DFT results

Sb substituting for Ge in MgAg2GeS4 (space group Pmn21) (1 in 4) was studied in OFR2, where its cell spin magnetic moment equals 1 Bohr magnetons and its largest atomic spin magnetic moment equals 0.151 Bohr magnetons.
Within r²SCAN+D3(BJ), the (001) surface of Ba2Mg2Ga (space group C2/c) (11.2 Å film) is found to have a N(E) within ~0.2 eV of EF of 0.737 states/eV per atom.
A neutral missing magnesium atom (site 2 of 2) in Ag1 In1 Mg2 S4 (space group Cm, no. 8) (32-atom supercell, elemental reference states) was studied in r²SCAN+D3(BJ)-ATM (remark: doubtful: it includes the strain energy of another functional's geometry), where its E_f equals 5.33 eV.
A (001) slab of C3 Ta2 Ti2 (space group C2/m, no. 12) (d_slab = 5.2 Å) was studied in hybrid DFT (HSE06), where its theoretical band gap equals 0.00 eV.
A (100) slab of Ga2 In1 La1 Pt1 (space group P4/nmm, no. 129) (d_slab = 4.4 Å) was studied in optB88-vdW, where its N(E) within ~0.2 eV of EF equals 0.529 states/eV per atom.
Within optPBE-vdW, a substitutional chlorine impurity at the germanium site in cubic antiperovskite Ca3GeO (1 out of 8) (remark: doubtful: the k-mesh, or the interpolation on it, may be too coarse) is found to have a ΔE_sub of 0.54 eV.
A neutral missing tellurium atom in C1 S3 Te3 Y8 (space group R-3m, no. 166) (30-atom simulation cell) was studied in DFT (PBEsol), where its N(E) within ~0.4 eV of EF equals 0.486 states/eV per atom.
Hf1 S2 Se1 Sn1 Te3 Zr1 (space group Cm, no. 8) was studied in HSE06+D3(BJ), where its average volume per atom equals 26.3 Å³ per atom.
Within DFT (PBEsol), a substitutional hafnium impurity at the gallium site (2-fold site) in Fe1 Ga3 (space group P4_2/mnm, no. 136) (1 out of 24) is found to have a ΔE_sub of 0.63 eV.
Within DFT (PBEsol), a neutral N vacancy (site 3 of 7) in Sc3In3AlN7 (space group R3m) (42-atom cell, from the pure elements) is found to have an E_f of 4.13 eV.
C3 Hf1 Nb1 Ti1 (space group I4mm, no. 107) was studied in PET-OMAD-S (machine-learned potential), where its GH equals 167.8 GPa, its E_Hill equals 412.1 GPa, its elastic stiffness c11 equals 468.2 GPa, its elastic stiffness c12 equals 190.5 GPa, its elastic stiffness c13 equals 98.76 GPa and its elastic stiffness c33 equals 561.7 GPa.
The (001) surface of Sr2TcO4 (space group I4/mmm) (12.8 Å film) was studied in DFT (LDA), where its theoretical band gap equals 0.00 eV.